Calculated properties

Crystal & Space group & Case & Method & Remark & Axial ¹⁸¹Ta hyperfine coupling b (A∥ = a + 2b) [MHz] \\
\hline
monoclinic hafnium oxide & P2$_1$/c & Ta atom occupying a Hf lattice site complexed with a Ca atom occupying a Hf lattice site, charge 0, spin 1/2, about C1 symmetry, nucleus: Ta with 7 O at 1.87 to 2.24 Å, part of the defect, 3.85 Å from the atom with the most spin & r²SCAN on HSE06 geometries & transition-metal guests' couplings missed their lab check; this charge is never the stable one; the isotropic part lacks core polarization; in a test radical the isotropic part was over 25% off the all-electron value & 0.11 \\
monoclinic ZrO2 & P21/c & Cl on O's site next to Ta on Zr's site, charge +1, spin 1/2, on the O site with 3 Zr at a mean 2.09 Å, about C1 symmetry, nucleus: Ta with 6 O at 2.03 to 2.20 Å and 1 Cl at 2.37 Å, part of the defect and with the most spin & DD-PBE0 on HSE06 geometries & transition-metal guests' couplings missed their lab check; the orbital term is left out, and may be large; the isotropic part lacks core polarization & 50.3 \\